First-principles data

ZnBeAlF7 (P21/m) by r2SCAN → volume per atom 11.4 Å^3/atom
tetragonal Ruddlesden-Popper Sr3Hf2O7 (I4/mmm) by r2SCAN → volume per atom 14.7 Å^3/atom
ZrTe5 (Cmcm) by PBE → magnetization M 0.00 μB/atom
Cl6Na2Zr (No. 148) by HSE06 → calculated band gap 4.90 eV
Si–27% Ge alloy with aluminum doping of 10^20.2 cm⁻³, grown at 600 °C under a hydrogen partial pressure of 10^−1 bar and post-annealed at 300 °C by VASP (PBEsol with hybrid band edges) (remark: in holes, at the solubility limit) → base-10 logarithm of the doping limit per cm³ 18.49
LuMg2 Laves phase by r2SCAN → volumetric mass density 5.00 g cm⁻³, decomposition energy (negative if stable) -14 meV atom⁻¹, cohesive energy E_c 2.63 eV per atom, density of states at the Fermi level 0.81 per eV per atom
GaIn2Ni2 (No. 164) by r2SCAN → ΔE_f -0.28 eV per atom
half-Heusler NbRuSb (No. 216), H_i by r2SCAN → interstitial hydrogen binding energy -1.23 eV, relaxation volume of one H interstitial 3.0 Å^3, total magnetic moment of the cell with one extra H atom relative to the pristine cell 0.00 μB
MoS2 grown at 700 °C (anion share 0.3) with Nb at a doping level of 10^19 cm⁻³ by our DFT code (r2SCAN) (remark: an upper limit) → log10(compensating charge concentration [cm^-3]) 12
Cu3GeLi2 (No. 166) by r2SCAN → volumetric mass density 5.57 g cm⁻³, decomposition energy (negative if stable) 48 meV atom⁻¹, cohesive energy E_c 3.29 eV per atom, density of states at the Fermi level 0.35 per eV per atom
1200 °C-grown Si with 10^18.5/cm³ Al doping by VASP (PBEsol) (remark: in holes, at the solubility limit) → base-10 logarithm of the doping limit per cm³ 19.68
AlSb with 28% GaSb, doped with 10^19.35 cm⁻³ Zn, grown at 700 °C with anion share 0.4 and 10^−1 bar of hydrogen, annealed at 450 °C by our DFT code (r2SCAN) (remark: in holes, at the solubility limit) → base-10 logarithm of the doping limit per cm³ 20.37